{"formula": "gaseous MoOCl4", "xc": "PBE0-D3(BJ)", "dipole moment [D]": 0.14, "HOMO energy [eV]": -8.86, "computed HOMO-LUMO gap [eV]": 3.27, "zero-point energy [kJ/mol]": 23.4, "standard entropy at 298 K [J/(mol K)]": 379}